Computed values

## rearranged OH-terminated amorphous SiO2 after adsorption of 5.5 HF/nm², removal of one surface atom as H2O(g), 1.45 nm² supercell
HSE06//r2SCAN+rVV10 results
remark: not checked against measurements; a rebuilt layer, which a real surface needn't reach; an upper bound; one patch of a glass that a learned potential made
minimum removal energy over the sites sampled, any ligands coming from the surface: 0.36 eV

## cubic InP [F-43m], indium vacancy, charge -2, spin 1/2, about C3v symmetry, nucleus: In with 4 P at 2.53 to 2.60 Å, 6.37 Å from the atom with the most spin, mean of 3 alike
r2SCAN on HSE06 geometries results
remark: the isotropic part lacks core polarization; in a test radical the isotropic part was over 25% off the all-electron value
isotropic hyperfine coupling constant a_iso for ¹¹⁵In: 30.8 MHz
¹¹⁵In anisotropic HF coupling A_aniso (A∥ = A_iso + 2A_aniso): 3.69 MHz

## O vacancy that has trapped two H in amorphous Ga–Zn oxide of composition Ga:Zn = 2:1, site mean
DD-PBE0 results
remark: a learned potential made the glass; not checked against measurements
ΔE_fill per H from H2 gas, empty vacancy q = 0, filled vacancy q = 0, EF at CBM (negative = energetically favourable): 0.05 eV
ΔE_fill per H from H2 gas, empty vacancy q = +2, filled vacancy q = 0, EF at CBM (negative = energetically favourable): -1.00 eV

## pristine AlN(10-10), N atom (bonded to 2 C and Si, and to Al of the surface; one of 2 alike) of intact adsorbed SiMe2(NMe2)2, coverage = 1.08/nm2
r2SCAN ΔSCF on r2SCAN+rVV10 geometries results
remark: not checked against measurements; at best metastable, as a reacted form is lower
N 1s core-level shift with respect to N bound to 2 C and Si in gaseous bis(dimethylamino)dimethylsilane: 1.80 eV
N 1s core-level shift in the initial-state approximation, referenced to N bonded to 2 C and Si in gaseous Me2Si(NMe2)2: 3.21 eV
N 1s final-state shift referenced to N bonded to 2 C and Si in the free Me2Si(NMe2)2 molecule: -1.41 eV

## regular C-C bond with added F near the interface of SiO2 on the polar faces of 4H-SiC (model 4), 1.1 Å inside 4H-SiC from interface 1, SiO2/4H-SiC on the (0001) Si face
HSE06 results
remark: one site in one model; the defect moves or rebonds away from this site; the passivant doesn't stay bonded at the defect; not checked against measurements
energy required to remove the F atom to a free neutral atom at fixed defect charge +1: 4.27 eV
BE vs. free F atom (EF at 4H-SiC VB edge, positive = bound): 3.19 eV

## the aqueous equilibrium [Si(C2H3O2)(OH)4]⁻ + C2H4O2 ⇌ [Si(C2H3O2)2(OH)3]⁻ + H2O, ligand, in any protonation state: acetate
r2SCAN-D4/SMD//B3LYP-D4 with no outer waters results
remark: not checked against measurements, and ωB97M-V/SMD's mean absolute error on binding constants is 8.1 log units
logarithmic equilibrium constant log K at 25 °C: 1.4

## non-crystalline In–Ga–Zn oxide with [In]:[Ga]:[Zn] = 2:1:3, Zn atom (bonded to 4 O; 3.04 Å from the defect) at interstitial H (charge -1; as H on metal; nearest metals Zn at 1.7 Å, In at 2.0 Å, Zn at 3.0 Å, In at 3.0 Å and Zn at 3.5 Å)
r2SCAN results
remark: not checked against measurements; a learned potential made the glass; usually not the lowest form at this charge; without the cell's charged background, about 0.2 eV higher per unit of positive charge; with the core hole its sign may differ
initial-state chemical shift of the Zn 1s binding energy from its mean in the defect-free film: 0.21 eV
initial-state Zn 1s core-level binding energy shift relative to the same atom in the defect-free structure: -0.10 eV

## Lu-substituted Al0.83Sc0.17N in the layered hexagonal phase, kept flat, with Lu at 12.5% cation-site occupancy, zero stress, one Al34Sc8Lu6N48 special quasirandom structure (SQS)
r2SCAN+rVV10 results
remark: not checked against measurements
energy difference from the wurtzite phase, E − E_wurtzite: 123.4 meV per formula unit

## the reaction CNH2* → NH2* + C* on Al/Ir-terminated IrAl(110)
RPBE//rev-vdW-DF2 results
remark: the surface itself rearranges
ETS − EIS, with the adsorbed reactant as initial state: 1.71 eV

## 4H-SiC, germanium atom occupying a carbon lattice site, polytype 4H, C h-site, defect charge +2, spin 2S = 2, no carrier-phonon scattering, N_def = 1×10²⁰ cm⁻³, orientational average
HSE06 (partly with r2SCAN force constants) + T-matrix and Boltzmann transport results
remark: the same calculation in r2SCAN missed its lab check on dopants that give free carriers; the defect's scattering is probably a little low; leaves out scattering by the defect's spin or reorientation; rough, as its electronic state depends on the k-points; the force constants are rough
lattice thermal conductivity at room temperature with defect scattering from force-constant changes only: 87.4 W m⁻¹ K⁻¹

## gas-phase dissociative electron attachment e⁻ + SiH2(vinyl) → SiH(vinyl)⁻ + H
B2GP-PLYP-D3(BJ)//ωB97X-D3(BJ) results
remark: not checked against measurements
thermodynamic energy threshold E_thr at 0 K: 1.88 eV

## bare Si(100), with buckled dimers (p(2×2)), In atom (in CH3In; bonded to C, and to 2 Si of the surface) of reacted InMe3 (split into CH3In (on Si) and 2 × CH3 (on Si)), coverage 0.85 per nm²
PBEsol ΔSCF on r2SCAN+rVV10 geometries results
remark: not checked against measurements; other products may be lower
indium 3d5/2 core-electron binding energy relative to that of In bonded to 3 C in an isolated In(CH₃)₃ molecule: -1.18 eV

## thiophene adsorbed on bare Mo(110), coverage 0.89 per nm², reacted: its S on 2 Mo, 1 of its C on 3 Mo, 3 of its C on 1 Mo, 1 of its H on 1 Mo, rearranged, and in the adsorbate 1 S-C bond opened
r2SCAN+rVV10 results
remark: this method missed its lab check; other products may be lower
energy of reactive adsorption from the gas phase, negative for exothermic adsorption: -4.44 eV

## BCl3 adsorbed on bare Si0.5Ge0.5(100), with buckled dimers (p(2×2)), coverage 0.82 per nm², intact
rev-vdW-DF2//r2SCAN+rVV10 results
remark: the same calculation in r2SCAN+rVV10 missed its lab check; one random arrangement of the alloy; at best metastable, as a reacted form is lower in r2SCAN+rVV10
E_ads (negative for stable adsorption): -0.39 eV

## reaction RhCp(CO)2(g) + 2 AlH3(N(CH3)3)(g) → RhAl(s) + AlCp(g) + 2 N(CH3)3(g) + 2 CO(g) + 3 H2(g)
r2SCAN+rVV10//rev-vdW-DF2 results
remark: this method missed its lab check, putting depositions too far uphill
ΔE_rxn (electronic): 0.20 eV
ΔG at 200 °C with each gas at 1 bar: -3.06 eV
ΔG at 300 °C with each gas at 1 bar: -3.68 eV
ΔG at 400 °C with each gas at 1 bar: -4.30 eV

## SiMe3(NEt2) adsorbed on bare Co(0001), coverage 0.68 per nm², intact
vdW-DF2 results
remark: the same calculation in r2SCAN+rVV10 missed its lab check; at best metastable, as a reacted form is lower in r2SCAN+rVV10
E_ads (negative for stable adsorption): -0.58 eV

## Pca2₁ ZrO2 with Al on 3.12% and Ta on 3.12% of the cation sites, unstressed, a single quasi-random Zr30AlTaO64 supercell, uniform P reversal in which polar and spacer layers trade places
r2SCAN results
remark: the same calculation in r2SCAN+rVV10 missed its lab check; another path to the same state is lower; real films switch at far lower fields
ideal coercive field from the steepest point of the switching energy profile, forward: 9.5 MV/cm
homogeneous-switching coercive field from the path's steepest slope, backward: 9.7 MV/cm

## amorphous In-Ga-Zn oxide (In:Ga:Zn = 3:1:1), O atom (bonded to 2 In and 1 Ga; 3.06 Å from the defect) at an O vacancy (charge +2; the missing O was bonded to 3 In; nearest metals In at 2.2 Å, In at 2.2 Å, In at 2.7 Å, In at 3.4 Å and In at 3.6 Å)
r2SCAN results
remark: such values missed their lab check; a learned potential made the glass; includes a lasting rearrangement of the glass
¹⁷O QCC (C_Q): 5.14 MHz
EFG asymmetry parameter η: 0.41

## layered hexagonal AlN (constrained planar) with 8.33% of the cations replaced by Y in complete columns along the c axis, supercell of Al44Y4N48, σij = 0 for all components
LDA results
remark: not checked against measurements
energy difference from the wurtzite phase, E − E_wurtzite: 242.9 meV per formula unit

## bare anatase TiO2(101), etch step *Ti + *OH + HCl(g) → *Ti-Cl + H2O(g) (HCl turning OH into H2O; once the site has reacted with 1 HCl), 1.16 nm² cell
transition-state theory on HSE06-D3(BJ)//r2SCAN+rVV10 results
remark: not checked against measurements; the barrier may be largely the molecule's release from another site; the products lie above the transition state
common logarithm of the reaction frequency per free site in s⁻¹ at 250 °C, gas supplied at 1 Torr: 4.3
common logarithm of the reaction frequency per free site in s⁻¹ at 600 °C, gas supplied at 1 Torr: 3.7
log10 of the rate constant (s⁻¹) from the adsorbed state at 25 °C: 4.0
log10 of the rate constant (s⁻¹) from the adsorbed state at 250 °C: 7.9
log10 of the rate constant (s⁻¹) from the adsorbed state at 600 °C: 9.9

## amorphous phase of InGaZnO4 (3 K/ps quench), Ga atom (bonded to 5 O; 3.98 Å from the defect) at interstitial H (charge -1; as H on metal; nearest metals Zn at 1.8 Å, In at 1.9 Å, Zn at 2.5 Å, In at 3.4 Å and Zn at 3.5 Å)
r2SCAN results
remark: not checked against measurements; a learned potential made the glass; usually not the lowest form at this charge; includes a lasting rearrangement of the glass; without the cell's charged background, about 0.2 eV higher per unit of positive charge; with the core hole its sign may differ
initial-state chemical shift of the Ga 1s binding energy from its mean in the defect-free film: -0.11 eV
initial-state Ga 1s core-level binding energy shift relative to the same atom in the defect-free structure: -0.14 eV

## SiMe3Cl adsorbed on bare CoSi2(111), ending in a Si-Co-Si trilayer, coverage 0.91 per nm², intact
r2SCAN+rVV10 results
remark: not checked against measurements
E_ads (negative for stable adsorption): -0.42 eV

## HfSi2 [Cmcm], 0.2 atomic percent excess hafnium
r2SCAN + transition-state theory with r2SCAN vibrations results
remark: this method missed its lab check on diffusion in compounds; a lower path may exist
diffusion activation energy Q of Si in the c direction at 300 °C (net atomic transport, not tracer): 0.36 eV
log10 of the mass-transport (non-tracer) diffusion coefficient of Si along the c axis in cm²/s at 100 °C: -9.7
log10 of the mass-transport (non-tracer) diffusion coefficient of Si along the c axis in cm²/s at 300 °C: -8.0
log10 of the mass-transport (non-tracer) diffusion coefficient of Si along the c axis in cm²/s at 400 °C: -7.5
frequency factor D0 for net transport of silicon along c, as distinct from tracer diffusion: 1e-05 cm²/s
activation volume for net-transport (non-tracer) diffusion of Si along the c axis: 0.06 atomic volumes

## Heusler InAg2Li, monocrystalline with (110) top facet, current flow along [1-10], zero surface specularity
r2SCAN + a Boltzmann size-effect model results
remark: not checked against measurements; its bulk resistivity comes from a calculation that missed its lab check
film resistivity ρ at t = 5 nm, T = 295 K: 13.7 μΩ·cm
film resistivity ρ at t = 10 nm, T = 295 K: 10.7 μΩ·cm
film resistivity ρ at t = 20 nm, T = 295 K: 9.00 μΩ·cm

## Cl impurity diffusion in bulk bcc-W
PBEsol results
remark: the same calculation in r2SCAN missed its lab check
Q = E_f + Em (E_f = 0 if no defect must form): 4.02 eV

## ScAl2 [Fd-3m], substitutional Sc on the Al sublattice paired with a single Al vacancy
RPBE + transition-state theory with r2SCAN vibrations results
remark: the same calculation in r2SCAN missed its lab check on diffusion in compounds
log10(D_defect / cm² s⁻¹) at 300 °C: -10.5

## the gas-phase reaction ReCp(CO)2(PF3) → ReCp(CO)(PF3) + CO
a collision-limit estimate on ωB97M-V//PBE0-D3(BJ) results
remark: not checked against measurements
common logarithm of an upper bound on the high-pressure-limit rate constant in s⁻¹ at 200 °C: -12.9
common logarithm of an upper bound on the high-pressure-limit rate constant in s⁻¹ at 300 °C: -7.5
common logarithm of an upper bound on the high-pressure-limit rate constant in s⁻¹ at 400 °C: -3.7

## amorphous In2O3, O atom (of a hydroxyl; neighbours In at 2.18 Å (which has 6 O), In at 2.23 Å (5 O), In at 2.36 Å (6 O); H at 0.984 Å; 0.98 Å from the defect) at interstitial H (charge +1; as a hydroxyl; nearest metals In at 2.5 Å, In at 2.6 Å, In at 2.9 Å, In at 3.1 Å and In at 3.3 Å)
r2SCAN results
remark: not checked against measurements; a learned potential made the glass; the structure isn't a minimum in HSE06; without the cell's charged background, about 0.2 eV higher per unit of positive charge; with the core hole its sign may differ
initial-state chemical shift of the O 1s binding energy from its mean in the defect-free film: 1.27 eV
initial-state O 1s core-level binding energy shift relative to the same atom in the defect-free structure: 1.76 eV

## NiAl [Pm-3m], step along [010] on the Al-ended (100) surface, unreconstructed, one layer high, from the vicinal (301) surface with terraces 8.6 Å wide, second lowest-energy edge termination in PBEsol at midway chemical potentials, whose least coordinated atom is Al with 6 neighbours, with 0.5 more Al atoms per period than the crystal and its terraces would have, for the Ni atom with 12 neighbours within 2.98 Å
PBEsol results
displacement u⊥ from the bulk lattice site (normal to the vicinal plane, positive outwards): 0.13 Å
average bond length change relative to bulk: 2.1 %
occupied d-band center relative to the Fermi level: -2.23 eV

## Ru [P63/mmc], free-standing (10-10) slab, 0.7 nm thick,, 6 atomic planes, top and bottom Ru-terminated and truncated 0.78 Å above the next plane, [1-210] transport at 300 K
PBEsol on rescaled r2SCAN geometries results
remark: not checked against measurements; functionals differ widely on its moments
ballistic conductance per unit width at E − EF = -0.2 eV: 14.8 G₀/nm
ballistic conductance per unit width at E − EF = -0.1 eV: 16.1 G₀/nm
ballistic conductance per unit width at E − EF = +0.1 eV: 15.1 G₀/nm
ballistic conductance per unit width at E − EF = +0.2 eV: 14.3 G₀/nm

## Pca2₁ ZrO2 with Al on 9.38% and V on 9.38% of the cation sites, zero stress, one Zr26Al3V3O64 special quasirandom structure (SQS)
r2SCAN results
remark: the polar phase is strongly distorted; linear only in small fields
tr(ε^S)/3 (static, relative): 36.3
static dielectric tensor component ε11 at fixed strain, with 1 along the long axis a: 22.2
static dielectric constant along b at fixed strain: 39.0
εc at fixed strain (static, polar axis): 47.8

## clean RuAl(110) with adsorbed WF6, coverage 1.00 per nm², reacted: split into WF4 (on Al and Ru) and 2 × F (on Al and Ru), 2 W-F bonds opened
vdW-DF2 results
remark: the same calculation in r2SCAN+rVV10 missed its lab check; other products may be lower
energy of reactive adsorption from the gas phase, negative for exothermic adsorption: -2.20 eV